When Sn-doped antipolar orthorhombic Pbca ZrO₂ with 6.25% of the cation sites occupied by Sn (-2% biaxial strain relative to the polar phase's (001) plane, lowest-energy orientation for this phase, one Zr₃₀Sn₂O₆₄ SQS cell) is calculated with r²SCAN+rVV10, the effective coordination number of Sn is 6.8, the d_mean(Sn), bond length is 2.133 Å, the effective coordination number of Zr is 6.8, the d_mean(Zr), bond length is 2.151 Å, the effective coordination number of O is 3.4 and the d_mean(O), bond length is 2.147 Å.
When perovskite-type SrZrO₃ in which tin replaces 6 of the zirconium atoms in 8 formula units (single quasirandom supercell with P21/m symmetry at zero stress) is calculated with r²SCAN+rVV10 (remark: not checked against measurements), the effective coordination number of Sn is 6, the maximum displacement d_max of Sn from its ideal site is 0.00 Å, the average bond length at the Zr sites is 2.082 Å, the minimum first-shell bond length R_min of Zr is 2.071 Å, the effective coordination number of Zr is 6 and the maximum displacement d_max of Zr from its ideal site is 0.00 Å.